Calculated properties

| Compound | Symmetry | Case | Method | Remark | Specific surface energy [J m⁻²] |
|---|---|---|---|---|---|
| GaPO4 | I-4 | (100) surface, 7.4 Å film | SevenNet-l3i5 (machine-learned potential) | - | 0.86 |
| ScAlN2 | P4/mmm | (110) surface, 4.3 Å film | LDA | doubtful: it includes the strain energy of another functional's geometry | 1.56 |
| rutile HfO₂ (001) surface | P4₂/mnm | 6.4 Å thick | PBEsol | - | 1.72 |
| La₂SSe₂ (112̄0) surface | P6̄m2 | 7.0 Å thick | PET-MAD-S 1.6 (machine-learned potential) | - | 0.64 |
| PtSn₄ (001) surface | Ccce | 9.8 Å thick | PW91 | doubtful: it includes the strain energy of another functional's geometry | 0.57 |
| ordered Hf₀.₅Ti₀.₅O₂ (100) surface | P4̄2₁m | 7.1 Å thick | PBE | - | 0.93 |
| w-BN (112̄0) surface | - | 7.7 Å thick | PBE | - | 2.16 |
| PdNiSi2 | Pmn21 | (010) surface, 5.4 Å film | PET-OMAD-S (machine-learned potential) | - | 1.79 |
| C3Si5 | R3m | (11-20) surface, 4.8 Å film | MEAM (force field) | - | 2.04 |
| Ti4HgPbC2 | P-6m2 | (11-20) surface, 7.8 Å film | PBE | doubtful: it includes the strain energy of another functional's geometry | 2.08 |
| wurtzite CdSe (101̄0) surface | - | 11.2 Å thick | r2SCAN | doubtful: it includes the strain energy of another functional's geometry | 0.33 |
| Cd₃ZnS₂Se₂ (010) surface | Cm | 4.2 Å thick | PBE | - | 0.23 |
| TiWCP (112̄0) surface | R3m | 7.8 Å thick | r2SCAN | - | 2.13 |
| InN | F-43m | (110) surface, 8.9 Å film | LDA | - | 1.63 |
| PdAu (001) surface | P2/m | 11.5 Å thick | PBEsol | - | 1.37 |
| ZrTiN2 | P4/mmm | (110) surface, 6.6 Å film | PET-OMat-S (machine-learned potential) | - | 1.05 |
| zinc-blende GaN (110) surface | F4̄3m | 6.4 Å thick | Stillinger-Weber (force field) | - | 2.42 |
| MnFe₂Co₂ (001) surface | C2/m | 13.3 Å thick | MEAM (force field) | - | 2.18 |
| LuAuGe (112̄0) surface | P6₃mc | 8.7 Å thick | PET-OMat-S (machine-learned potential) | - | 1.17 |
| rutile CrO₂ (001) surface | P4₂/mnm | 5.8 Å thick | r2SCAN | doubtful: it includes the strain energy of another functional's geometry | 1.43 |
| AgCoGaO₃ (100) surface | Pmn2₁ | 8.0 Å thick | r²SCAN+rVV10 | doubtful: it includes the strain energy of another functional's geometry | 0.85 |
| InGaAsSb (112̄0) surface | P3m1 | 8.6 Å thick | r2SCAN | doubtful: it includes the strain energy of another functional's geometry | 0.29 |
| NbTiGe₂ (010) surface | Cmmm | 4.8 Å thick | PBE | - | 0.93 |
| FeAs2 | Pnnm | (100) surface, 15.8 Å film | SCAN | doubtful: it includes the strain energy of another functional's geometry | 2.37 |